DFT results

With transition-state theory on HSE06-D3(BJ)//r2SCAN+rVV10, we obtain for the reaction O-H* + Ru(tmm)(CO)3 → O-Ru(CO)3(tmm·H)* (Ru(tmm)(CO)3 = tricarbonyl(trimethylenemethane)ruthenium) at a full inhibitor layer of butylphosphonic acid (bound by BuPO3H2 → PC4H10O3* + H*; 2.8 per nm²) on wurtzite CoO(0001) with 5.7 bridging OH per nm² (a model of native cobalt oxide) (in-plane cell area 1.40 nm², pressure of the gas 10 Pa) (remark: not checked against measurements; a higher saddle may lie on the way; a surface atom is drawn up, over an unknown barrier; an unconfirmed saddle; other bonds change too; the true top may be higher; with estimated vibrations) an Arrhenius activation energy referenced to the adsorbed state at 250 °C of 1.10 eV, a lg(k/s⁻¹) for the reaction starting from the adsorbed state, 250 °C of 2.3 and a log10 of the forward rate per site in s⁻¹ at 250 °C, ignoring the reverse reaction of -6.2.
With transition-state theory on r2SCAN+rVV10, we obtain for the reaction N-H* + HfCl4 → N-HfCl3* + HCl at a full inhibitor layer of (3-aminopropyl)triethoxysilane (bound by APTES → SiC9H22NO3* + H*; 1.7 per nm²) on amorphous Si3N4 with 4.3 NH2 and 4.3 NH per nm² (1.16 nm² cell, gas at 10 Pa) (remark: not checked against measurements; its edge-sharing tetrahedra may be unusually reactive; one patch of a glass that a learned potential made; the reference layer relaxed to a lower form; the slab has a lower form; with estimated vibrations) an Arrhenius activation energy referenced to the adsorbed state at 250 °C of 1.45 eV, a log10 of the frequency factor for reaction of the adsorbed molecule in s⁻¹ at 250 °C of 13.1, a lg(k/s⁻¹) for the reaction starting from the adsorbed state, 250 °C of -0.8 and a log10 of the reaction probability per surface collision at 250 °C of -1.3.